Q: What does RPBE give for Ta at the Σ5 (310)/[001] symmetric tilt GB in body-centred cubic W (solute concentration at the boundary of 1 atom/0.79 nm²) (remark: only its sign in r2SCAN was checked against measurements)?
A: The Rice-Wang embrittlement energy per solute atom, signed negative for embrittlers and positive for cohesion enhancers, solute at its lowest-energy site on either fracture surface is -0.19 eV.

Q: What does harmonic transition-state theory on optB88-vdW//rev-vdW-DF2 give for Ru(CH₂C(CH)CH₂)(CO)₃* → Ru(CO)₃* + CH₂C(CH)CH₂* on the Al/Ru-terminated RuAl(110) surface (remark: the same calculation in rev-vdW-DF2 missed its lab check on barriers; the barrier may be far too high, as the path may not begin at the reactant's lowest pose)?
A: The log10 of the site-normalized backward rate constant in s⁻¹ at unit coverages, 300 °C is 9.6.

Task: estimate the RPBE result for P replacing Cu at the Σ5 [001](210) symmetrical tilt boundary of fcc Cu (1 P atom per 0.14 nm² of GB, loaded normal to the GB at 0 K, lateral dimensions fixed, 30-site bicrystal, minimum width 3.6 Å, GB spacing 12 Å, strain relative to the clean bicrystal length, tension positive).
Answer: tensile stress at 15% strain 9.1 GPa and tensile stress at 18% strain 10.1 GPa

Task: estimate the HSE06 result for a Si dangling bond (backed by three O) with added H near the interface of SiO2 on Si(001) under 1.5% biaxial compression (3.3 Å into the a-SiO₂ from interface 2) (remark: one site in one model; a lower structure may be missing; this method missed its lab check).
Answer: binding energy of H relative to a free H atom (positive if bound), charge state 0 before and after binding 4.23 eV, BE relative to gas-phase atomic H (EF − EV = 0 in Si, positive = favorable binding) 4.23 eV, binding energy referenced to a single H atom in vacuum (Fermi level midway between the Si VBM and CBM, positive for exothermic binding) 4.23 eV and binding energy referenced to a single H atom in vacuum (n-type limit with EF at the Si CBM, positive for exothermic binding) 4.23 eV